Calculated properties

Within PET-OMat-S (machine-learned potential), Au4Ag2Cd2Sn (C2/m) (remark: doubtful: the cell and its end members may not have kept one structure) is found to have an energy of mixing ΔE_mix (reference states: Au₄Ag₂Cd₃ and Au₄Ag₂Sn₃, both in space group C2/m) of 4.545 meV/atom.